formula  case  functional  remark  result
amorphous Si3N4 with surface densities of 4.3 NH2 and 4.3 NH per nm²  reaction [C5H9O2]* + MoO2Cl2 → Cl* + [C5H9O2]MoO2Cl at a full inhibitor layer of pivalic acid (bound by tBuCOOH + NH2* → C5H9O2* + NH3; 3.4 per nm²), less one molecule per cell,, 1.16 nm² cell  optB88-vdW//r2SCAN+rVV10  not checked against measurements; from a constrained structure, not a true saddle; its edge-sharing tetrahedra may be unusually reactive; one patch of a glass that a learned potential made; the slab has a lower form  apparent activation energy relative to the separated reactants 0.25 eV; activation energy from the adsorbed state 1.36 eV
a-HfO2 with a surface OH coverage of 6.7 per nm²  reaction O-H* + Hf(MeCp)2Me(OMe) → O-Hf(MeCp)2Me* + MeOH (Hf(MeCp)2Me(OMe) = methoxo(methyl)bis(methylcyclopentadienyl)hafnium) at a full inhibitor layer of bis(dimethylamino)dimethylsilane (bound by SiMe2(NMe2)2 + H* → SiC4H12N* + C2H7N; 1.7 per nm²), less one molecule per cell,, 1.19 nm² cell  HSE06-D3(BJ)//r2SCAN+rVV10  not checked against measurements; one patch of a glass that a learned potential made  apparent activation energy relative to the separated reactants -0.58 eV; activation energy from the adsorbed state 1.09 eV; increase in TS energy caused by the inhibitor, relative to the uninhibited surface, each at its best site 0.27 eV; energy of the separated products relative to the separated reactants -0.53 eV
Ru(0001) (clean surface)  reaction Hf(NMe2)4 → C8H23HfN4* + H* (by C-H scission; Hf(NMe2)4 = tetrakis(dimethylamido)hafnium) at a full inhibitor layer of diethyl sulfide (bound by Et2S → C2H5S* + C2H5*; 2.5 per nm²), 1.57 nm² cell  optB88-vdW//r2SCAN+rVV10  not checked against measurements; the inhibitors move aside, over an unknown barrier  apparent activation energy relative to the separated reactants 0.23 eV; activation energy from the adsorbed state 1.30 eV; increase in TS energy caused by the inhibitor, relative to the uninhibited surface, each at its best site 2.96 eV; reaction energy from the separated reactants to the adsorbed products -0.31 eV
Cu(111) (clean surface)  reaction RuO4 → RuO3* + O* at a full inhibitor layer of butylamine (bound by BuNH2 → C4H10N* + ½ H2; 6.1 per nm²), less one molecule per cell,, 1.48 nm² cell  rev-vdW-DF2//r2SCAN+rVV10  not checked against measurements; from a constrained structure, not a true saddle  apparent activation energy relative to the separated reactants -1.95 eV; activation energy from the adsorbed state 0.67 eV; increase in TS energy caused by the inhibitor, relative to the uninhibited surface, each at its best site -0.15 eV
amorphous Ta2O5 with 4.7 OH per nm²  reaction Ru(tmm)(CO)3 → Ru(tmm)(CO)2* + CO (Ru(tmm)(CO)3 = tricarbonyl(trimethylenemethane)ruthenium) at a full inhibitor layer of (dimethylamino)trimethylsilane (bound by SiMe3(NMe2) + H* → SiC3H9* + C2H7N; 3.9 per nm²), 1.27 nm² cell  r2SCAN+rVV10  not checked against measurements; from a constrained structure, not a true saddle; one patch of a glass that a learned potential made; the slab has a lower form  apparent activation energy relative to the separated reactants 5.40 eV; activation energy from the adsorbed state 5.94 eV; increase in TS energy caused by the inhibitor, relative to the uninhibited surface, each at its best site 4.71 eV
W(110) (clean surface)  reaction Hf(NEtMe)4 → Hf(NEtMe)3* + NEtMe* (Hf(NEtMe)4 = tetrakis(ethylmethylamido)hafnium) at a full inhibitor layer of pyridine (bound by pyridine → C5H4N* + ½ H2; 4.7 per nm²), less one molecule per cell,, 1.48 nm² cell  rev-vdW-DF2//r2SCAN+rVV10  not checked against measurements; from a constrained structure, not a true saddle  apparent activation energy relative to the separated reactants 2.72 eV; activation energy from the adsorbed state 3.65 eV; increase in TS energy caused by the inhibitor, relative to the uninhibited surface, each at its best site 5.42 eV
amorphous-phase HfSiO4  reaction Hf-O + H2O → Hf-OH + H-O of one molecule with one Hf-O bond, at one 2.07 Å bond picked as typical, with the attacked Hf bonded to 6 O, and the leaving O to 3 Hf at angles of 98° and 138° to the bond  r2SCAN on r2SCAN+rVV10 geometries  barely checked against measurements; a learned potential made the glass; other bonds change too; probably about 0.2 eV too low, to judge by coupled cluster on molecules; the search is unsure in glasses with a metal; the attacked bond doesn't fully break  energy of the transition state with respect to the separated reactants (free molecule and glass) 0.39 eV
bare C54-phase TiSi2(001)  reaction Mo(MeCp)(CO)2(NO) → Mo(MeCp)(CO)2* + NO* (Mo(MeCp)(CO)2(NO) = dicarbonyl(methylcyclopentadienyl)(nitrosyl)molybdenum), 1.57 nm² cell  optB88-vdW//r2SCAN+rVV10  r2SCAN+rVV10 missed its lab check on barriers; from a constrained structure, not a true saddle; the slab has a lower form  apparent activation energy relative to the separated reactants -3.98 eV
a-TiO2 with a surface OH coverage of 4.1 per nm²  reaction HfCp(NMe2)3 → Hf(C5H5)(NMe2)2* + NMe2* (HfCp(NMe2)3 = (cyclopentadienyl)tris(dimethylamido)hafnium), 1.46 nm² cell  rev-vdW-DF2//r2SCAN+rVV10  r2SCAN+rVV10 missed its lab check on barriers; a higher saddle may lie on the way; one patch of a glass that a learned potential made  apparent activation energy relative to the separated reactants -1.39 eV
a-SiC:H (42 at.% H, Si40C44H60)  reaction Si-H + HF → Si-F + H2 of one molecule with one Si-H bond, at one 1.49 Å bond picked as typical, with the attacked Si bonded to 2 H and 2 C, and the leaving H to 1 Si  r2SCAN on r2SCAN+rVV10 geometries  barely checked against measurements; the glass is a bond-switching model; probably about 0.2 eV too low, to judge by coupled cluster on molecules  energy of the transition state with respect to the separated reactants (free molecule and glass) 1.43 eV; barrier height from the molecule's lowest-energy configuration adjacent to the bond 1.70 eV
a-MoO3 with 4.1 OH/nm² (Mo native oxide model)  reaction O-H* + Ru(tmm)(CO)3 → O-Ru(CO)3(tmm·H)* (Ru(tmm)(CO)3 = tricarbonyl(trimethylenemethane)ruthenium) at a full inhibitor layer of acetic acid (bound by AcOH + OH* → C2H3O2* + H2O; 4.1 per nm²), less one molecule per cell,, 1.46 nm² cell  rev-vdW-DF2//r2SCAN+rVV10  not checked against measurements; a structure isn't fully relaxed; from a constrained structure, not a true saddle; one patch of a glass that a learned potential made; the reference layer relaxed to a lower form  apparent activation energy relative to the separated reactants 0.58 eV; activation energy from the adsorbed state 1.05 eV; increase in TS energy caused by the inhibitor, relative to the uninhibited surface, each at its best site 0.40 eV
Mo(110) (clean surface)  reaction HfCl4 → HfCl3* + Cl* at a full inhibitor layer of butylphosphonic acid (bound by BuPO3H2 → PC4H10O3* + ½ H2; 5.9 per nm²), less one molecule per cell,, 1.54 nm² cell  r2SCAN+rVV10  not checked against measurements; a lower path may exist; an unconfirmed saddle; the reference layer relaxed to a lower form; the top may be a constrained point on the way into the layer  apparent activation energy relative to the separated reactants 1.23 eV; activation energy from the adsorbed state 1.63 eV; increase in TS energy caused by the inhibitor, relative to the uninhibited surface, each at its best site 4.41 eV
non-crystalline SiCN hydrogenated to 21 at.% H (cell formula Si46N32C26H28)  reaction Si-C + H2O → Si-OH + H-C of one molecule with one Si-C bond, lowest found in a search over such bonds  PBE0-D3(BJ) on r2SCAN+rVV10 geometries  barely checked against measurements; the glass is a bond-switching model; this glass's gap and easiest reactions may be those of defects; probably about 0.2 eV too low, to judge by coupled cluster on molecules  energy of the transition state with respect to the separated reactants (free molecule and glass) 0.06 eV
a-Al2O3 with a surface OH coverage of 7.2 per nm²  reaction O-H* + MoCl5 → O-MoCl4* + HCl at a full inhibitor layer of (dimethylamino)dimethyl(octyl)silane (bound by SiMe2(nOct)(NMe2) + H* → SiC10H23* + C2H7N; 2.7 per nm²), less one molecule per cell,, 1.11 nm² cell  optB88-vdW//r2SCAN+rVV10  not checked against measurements; energies may be too low, as the slab itself rearranged; one patch of a glass that a learned potential made; the slab has a lower form  apparent activation energy relative to the separated reactants -0.12 eV; activation energy from the adsorbed state 0.87 eV; increase in TS energy caused by the inhibitor, relative to the uninhibited surface, each at its best site 1.11 eV; reaction energy from the separated reactants to the adsorbed products -0.76 eV; energy of the separated products relative to the separated reactants -0.91 eV
a-SiO2 with a surface OH coverage of 4.1 per nm²  reaction O-H* + RuCpEt(CO)2 → O-Ru(C5H5)(CO)2* + C2H6 (RuCpEt(CO)2 = dicarbonyl(cyclopentadienyl)(ethyl)ruthenium) at a full inhibitor layer of (dimethylamino)trimethylsilane (bound by SiMe3(NMe2) + H* → SiC3H9* + C2H7N; 2.8 per nm²), less one molecule per cell,, 1.45 nm² cell  ωB97M-V//r2SCAN+rVV10  not checked against measurements; a spectator ligand has slipped on or left its metal; one patch of a glass that a learned potential made; the slab has a lower form  apparent activation energy relative to the separated reactants 2.20 eV; activation energy from the adsorbed state 2.97 eV; increase in TS energy caused by the inhibitor, relative to the uninhibited surface, each at its best site 2.14 eV
bare Co(0001)  reaction Ru(tmm)(CO)3 → C7H5O3Ru* + H* (by C-H scission; Ru(tmm)(CO)3 = tricarbonyl(trimethylenemethane)ruthenium), 0.84 nm² cell  optB88-vdW//r2SCAN+rVV10  r2SCAN+rVV10 missed its lab check on barriers  apparent activation energy relative to the separated reactants -1.97 eV
Cl-covered Si(001)-2×1  reaction SiH2(g) + Cl* → SiH2Cl* (insertion in a surface bond) at a surface Ge atom next to Ge, 2.36 nm² cell  RPBE//r2SCAN+rVV10  not checked against measurements; a lower path may exist; a structure isn't fully relaxed  TS energy vs. separated reactants -0.99 eV
Cu2O(100) with 5.6 bridging OH per nm² (a model of copper's native oxide)  reaction O-[C4H12NSi]* + HfCl4 → O-HfCl3* + [C4H12NSi]Cl at a full inhibitor layer of bis(dimethylamino)dimethylsilane (bound by SiMe2(NMe2)2 + H* → SiC4H12N* + C2H7N; 1.4 per nm²), 1.43 nm² cell  optB88-vdW//r2SCAN+rVV10  not checked against measurements  apparent activation energy relative to the separated reactants 0.53 eV; activation energy from the adsorbed state 1.97 eV; reaction energy from the separated reactants to the adsorbed products -0.96 eV; energy of the separated products relative to the separated reactants -0.02 eV
amorphous SiOCN with 11% H (modelled as Si40O40N18C10H14)  reaction Si-C + NH3 → Si-NH2 + H-C of one molecule with one Si-C bond, at one 1.86 Å bond picked as typical, with the attacked Si bonded to 2 O, 1 N and 1 C, and the leaving C to 2 H and 2 Si at angles of 109°, 110° and 112° to the bond  r2SCAN+rVV10  barely checked against measurements; the glass is a bond-switching model; probably about 0.2 eV too low, to judge by coupled cluster on molecules  energy of the transition state with respect to the separated reactants (free molecule and glass) 1.92 eV; barrier height from the molecule's lowest-energy configuration adjacent to the bond 2.51 eV
non-crystalline SiCN hydrogenated to 39 at.% H (cell formula Si36N22C28H54)  reaction Si-H + CH3OH → Si-OCH3 + H2 of one molecule with one Si-H bond, lowest found in a search over such bonds  r2SCAN on r2SCAN+rVV10 geometries  barely checked against measurements; the glass is a bond-switching model; probably about 0.2 eV too low, to judge by coupled cluster on molecules  energy of the transition state with respect to the separated reactants (free molecule and glass) 1.23 eV
amorphous InGaZnO4 with 6.9 OH per nm²  reaction [C4H9S]* + MoO2Cl2 → Cl* + [C4H9S]MoO2Cl at a full inhibitor layer of butanethiol (bound by BuSH + OH* → C4H9S* + H2O; 5.2 per nm²), 1.16 nm² cell  HSE06-D3(BJ)//r2SCAN+rVV10  not checked against measurements; one patch of a glass that a learned potential made; the slab has a lower form; the top may be a constrained point on the way into the layer  apparent activation energy relative to the separated reactants -0.23 eV
wurtzite-structure (B4) CoO(0001) with 5.7 bridging OH per nm², standing in for the native oxide of cobalt  reaction O-H* + MoOF4 → O-MoF4(OH)*, 1.40 nm² cell  optB88-vdW//r2SCAN+rVV10  r2SCAN+rVV10 missed its lab check on barriers; a higher saddle may lie on the way; other bonds change too; this method nearly closes the oxide's gap  apparent activation energy relative to the separated reactants -1.54 eV